First-principles data

When an antiparallel bilayer of CdI2-type PbCl2 with AbC AcB stacking (stacking sequence read from the bottom up, capital letters denote anions) is calculated with optB86b-vdW (remark: not checked against measurements), the valence band edge referenced to the upper vacuum level is -7.474 eV and the CBM energy referenced to the top-surface vacuum level is -4.475 eV. We ran optB86b-vdW on monolayer GaSe-type AlSe on a polar monolayer of CuInP2Se6 (√3×√3 on 1×1 cells, rotated by 30°, the polar layer strained to fit, the polar layer's dipole away from GaSe-type AlSe, which lies on its side without the Cu) (remark: not checked against measurements) and found that its valence band edge referenced to the upper vacuum level is -5.857 eV and its CBM energy referenced to the top-surface vacuum level is -4.957 eV. When a parallel bilayer of H-WTe2 on SnS2 in AbC BcB stacking (stacking order: bottom → top, anions: uppercase, in-plane lattices: strained to match) is calculated with r2SCAN+rVV10 (remark: not checked against measurements; rough, as the gap is nearly or fully closed), the absolute K-point VBM position (referenced to the vacuum above) is -4.953 eV, the wavefunction weight on layer 1 from the bottom at the valence band edge Ev is 0.00 %, the wavefunction weight on layer 2 from the bottom at the valence band edge Ev is 100 %, the conduction band edge at M with respect to the vacuum level above the slab is -4.909 eV, the fraction of the CBM state localized on layer 1 from the bottom is 95 % and the fraction of the CBM state localized on layer 2 from the bottom is 5 %. We ran rev-vdW-DF2 on bilayer of CdI2-type ZnBr2 on PtSe2 in parallel AbC BcA stacking (sites lettered from the bottom) (stacking order: bottom → top, anions: uppercase, in-plane lattices: strained to match) (remark: not checked against measurements) and found that its valence band edge referenced to the upper vacuum level is -5.730 eV and its CBM energy referenced to the top-surface vacuum level is -4.387 eV. When AbC AcB-stacked PtSSe on PtSe2, with PtSSe ordered S-Pt-Se from the bottom (stacking order: bottom → top, anions: uppercase, in-plane lattices: strained to match) is calculated with HSE06 on r2SCAN+rVV10 geometries (remark: not checked against measurements), the vacuum-aligned VBM (upper-side vacuum as zero, at 0.24 of the Γ-to-K path) is -5.185 eV, the wavefunction weight on layer 1 from the bottom at the valence band edge Ev is 67 %, the wavefunction weight on layer 2 from the bottom at the valence band edge Ev is 33 %, the lowest conduction-band energy referred to the vacuum above (at 0.50 of the way from the zone centre to M) is -3.999 eV, the fraction of the CBM state localized on layer 1 from the bottom is 20 % and the fraction of the CBM state localized on layer 2 from the bottom is 80 %. We ran DFT-LDA on a bilayer of GaSe-type GaInTe2 (Te-In-Ga-Te from the bottom) on GaSe-type GaInTe2 (Te-Ga-In-Te from the bottom) in AbbA BaaB stacking (sites lettered from the bottom, anions in capitals) (remark: not checked against measurements) and found that its valence band edge referenced to the upper vacuum level is -5.073 eV and its CBM energy referenced to the top-surface vacuum level is -4.273 eV. When a ZrSSe (S-Zr-Se from the bottom) on HfSe2 bilayer in AbC BcA stacking (stacking order: bottom → top, anions: uppercase, in-plane lattices: strained to match) is calculated with rev-vdW-DF2 (remark: not checked against measurements), the valence band edge referenced to the upper vacuum level is -5.730 eV and the CBM energy referenced to the top-surface vacuum level is -5.457 eV. When a parallel bilayer of CdI2-type ZnBr2 on SnSe2 in AbC AbC stacking (sites lettered from the bottom, anions in capitals, strained to a common lattice) is calculated with HSE06 on r2SCAN+rVV10 geometries (remark: not checked against measurements), the valence band edge relative to the vacuum level above the top surface (at 0.24 of the distance from Γ to M) is -6.366 eV, the wavefunction weight on layer 1 from the bottom at the valence band edge Ev is 100 %, the wavefunction weight on layer 2 from the bottom at the valence band edge Ev is 0.00 %, the conduction band edge at M with respect to the vacuum level above the slab is -4.922 eV, the fraction of the CBM state localized on layer 1 from the bottom is 98 % and the fraction of the CBM state localized on layer 2 from the bottom is 2 %.